DFT results

crystal & space group & system & method & remark & specific surface energy [J m-2] \\
\hline
ordered Hf$_{0.5}$Ti$_{0.5}$Ag & P4mm & (1 1 0) slab, 9.4 Å film & PET-OMAD-S (machine-learned potential) & - & 1.69 \\
ordered PbS$_{0.6}$Te$_{0.4}$ & R-3m & (0 1 0) slab, 4.3 Å film & LDA & doubtful: it includes the strain energy of another functional's geometry & 0.32 \\
C49 TiSi2 & Cmcm & (110) surface, 10.2 Å film & HSE06 & doubtful: it includes the strain energy of another functional's geometry & 2.05 \\
cotunnite (lead(II) chloride) & Pnma & (1 1 0) slab, 7.2 Å film & LDA & doubtful: it includes the strain energy of another functional's geometry & 0.35 \\